First-principles data

Formula; System; Theory; Remark; Valence-band-edge shift from the wurtzite phase, referenced to the anions [eV]; CBM offset from the wurtzite phase with alignment at the anions [eV]
ZB Al0.83Sc0.17N containing 4.17% indium (cation basis); stress-free, one quasi-random Al38Sc8In2N48 cell; HSE06 on r²SCAN+rVV10 geometries; not checked against measurements; -0.17; -0.79
ZB Al0.83Sc0.17N containing 2.08% lanthanum (cation basis); stress-free, one quasi-random Al39Sc8LaN48 cell; HSE06 on r²SCAN+rVV10 geometries; not checked against measurements; 0.09; -0.77
cation-anion co-doped bulk GaN in the graphite-like hexagonal phase (sheets held planar, Zn replacing 2.08% of cations and O replacing 2.08% of anions); stress-free, one quasi-random Ga47ZnN47O cell; HSE06 on r²SCAN+rVV10 geometries; not checked against measurements; 0.46; -0.01
NaCl-type Al0.75Sc0.25N with 2.08% Zn and 2.08% Si substitution on the cation sublattice; stress-free, one quasi-random Al34Sc12SiZnN48 cell; HSE06 on r²SCAN+rVV10 geometries; not checked against measurements; 0.91; -0.72